Computed values

rVV10 predicts that a two-dimensional crystal of tetragonal FeS (3L) (remark: doubtful) has an average nearest-neighbor distance of 2.184 Å, a vertical height h between the lowest and highest atoms of 12.56 Å and an average interlayer distance d of 5.047 Å. PBE gives the (001) surface of tetragonal scheelite BiVO4 (I41/a) (8.8 Å film) an average nearest-neighbor distance of 1.841 Å, a film thickness t from the outermost nuclear positions of 7.599 Å and a shortest interatomic distance of 1.682 Å.